First-principles data

ordered Sn$_{0.75}$Ge$_{0.25}$O$_2$ [#12] (+1.5% (010) biaxial strain) was studied in rigid-ion Morse (force field), where its energy difference ΔE with respect to the unstrained lattice equals 6.688 meV/atom and its mean in-plane normal stress in the tension-positive convention equals 6.159 GPa.
Within PET-OMat-S (machine-learned potential), Mg3Zn2S5 [Immm] (-2% uniaxial strain along [010]) is found to have an energy difference ΔE with respect to the unstrained lattice of 2.436 meV/atom and a uniaxial normal stress (compression negative) of -2.361 GPa.